As measured, Au (Fm-3m) has a work function of 5.1 eV (approximate). The (311) surface of Au [Fm-3m, no. 225] (3.7 Å thick layer) was studied in r2SCAN+D4, where its E_vac − E_F equals 5.17 eV.
The (11-20) surface of TaVN2 [P-6m2, no. 187] (7.1 Å thick layer) was studied in r2SCAN (remark: doubtful), where its E_vac − E_F equals 4.14 eV.
Within r2SCAN, the (100) surface of LaPd2Ge2 [I4/mmm, no. 139] (6.6 Å thick layer) is found to have an E_vac − E_F of 3.97 eV.
Within PBE+D3(BJ), a sheet of ZrSeTe [P3m1] (3 layers) (remark: doubtful) is found to have an E_vac − E_F of 4.99 eV.
The (001) surface of B20 RhSi (9.4 Å thick layer) was studied in PBE, where its E_vac − E_F equals 4.53 eV.
The (10-10) surface of AuCu3Sn4 [P-3m1, no. 164] (10.8 Å thick layer) was studied in PBE+D3(BJ), where its E_vac − E_F equals 4.22 eV.
The (11-20) surface of NiCo2Ge2 [P3m1, no. 156] (3.8 Å thick layer) was studied in PW91, where its E_vac − E_F equals 4.49 eV.
An isolated sheet of LaCI [C2/m, no. 12] (1 monolayer) was studied in PBE+D3, where its E_vac − E_F equals 4.74 eV.
An isolated sheet of HfTaSe4 [P2/m, no. 10] (number of layers: 2) was studied in LDA, where its E_vac − E_F equals 5.16 eV.
Within PBE, the (110) surface of Li2AgSn [Fm-3m, no. 225] (6.7 Å thick layer) is found to have an E_vac − E_F of 3.85 eV.
Within RPBE, the (101) surface of Zr2Si [I4/mcm, no. 140] (4.1 Å thick layer) is found to have an E_vac − E_F of 2.89 eV.
Within SCAN, the (001) surface of HgSb4 [P21/c] (19.1 Å film) (remark: doubtful) is found to have an E_vac − E_F of 4.59 eV.
A neutral Sn vacancy in a sheet of SnO (36-atom cell) was studied in r2SCAN, where its E_vac − E_F equals 5.44 eV.
Within LDA, the (110) surface of gamma TiAl (10.0 Å thick layer) is found to have an E_vac − E_F of 4.13 eV.
The (110) surface of CuTe [Fm-3m, no. 225] (7.6 Å thick layer) was studied in LDA, where its E_vac − E_F equals 5.03 eV.
The (11-20) surface of PtTe [R-3m, no. 166] (4.0 Å thick layer) was studied in vdW-DF-C09, where its E_vac − E_F equals 4.64 eV.